1. Si(100)-(2×1), with one H on each dimer atom, etch step (*Si)2(*SiH)SiF + HF(g) + HF(g) → (*Si)2SiF2 + *SiH2 + HF(g) (HF breaking the Si-Si dimer bond, with a second HF as the proton's relay), 1.18 nm² cell: ωB97M-V//r2SCAN+rVV10 with a CCSD(T) cluster correction (remark: r2SCAN+rVV10 missed its lab check on barriers) ΔE‡ relative to the adsorbed state 1.80 eV, ΔETS (relative to the separated reactants) 1.18 eV
2. amorphous SiO2 surface with a coverage of 4.1 OH/nm², etch step (*O)SiF3 + HCOOH(g) → *OH + SiF3(OCHO)(g) (HCOOH breaking the last Si-O back bond; once the site has reacted with 2 HF), Si center with bond distances of 1.56, 1.57 and 1.57 Å to F and 1.60 Å to O before reaction, 1.60 Å bond cleaved, 1.45 nm² simulation cell: rev-vdW-DF2//r2SCAN+rVV10 (remark: r2SCAN+rVV10 missed its lab check on barriers; a higher saddle may lie on the way; one patch of a glass that a learned potential made; one site of one small amorphous model; the saddle covers only a later part of the step; the surface is metastable, as it has a lower form) intrinsic activation barrier (referenced to the adsorbed reactants) 0.89 eV, ΔETS vs. isolated reactants 0.35 eV
3. otherwise H-covered Si(001)-2×1, reaction Si3H8(g) → SiH(SiH3)2* + H* (dissociative adsorption; SiH(SiH3)2 goes to the Ge atom and H to the Si atom) at the two atoms of one dimer (bare Si and bare Ge), 2.36 nm² cell: RPBE//r2SCAN+rVV10 (remark: r2SCAN+rVV10 missed its lab check on barriers) transition-state energy relative to the adsorbed state 0.27 eV, energy of the transition state above the separated reactants 0.41 eV, backward reaction barrier 1.73 eV, overall activation energy, largest rise from any state to a later one 0.41 eV